DFT results

amorphous InGaZnO4 (cooled at 270 K/ps), Ga atom (neighbours O at 1.81, 1.87 and 1.92 Å; H at 1.62 Å; nearest metal Zn at 2.68 Å; 1.62 Å from the defect) at an O vacancy holding one H (charge -1; as H on metal; the missing O was bonded to 1 In, 1 Ga and 2 Zn; nearest metals Zn at 1.7 Å, Zn at 1.8 Å, Ga at 1.8 Å, In at 2.6 Å and Zn at 3.3 Å)
functional: r2SCAN ΔSCF
remark: not checked against measurements; a learned potential made the glass; it may ionize in a larger cell; metals trap two of the electrons, and in HSE06 such forms are almost never as stable as charge +1; without the cell's charged background, about 0.2 eV higher per unit of positive charge
ΔEB(Ga 2p) with respect to the pristine-film Ga average: -0.23 eV